monoclinic Ag7Ni3 intermetallic (C2/m)
functional: hybrid DFT (HSE06)
remark: doubtful: it includes the strain energy of another functional's geometry
formation energy per atom: 0.08 eV/atom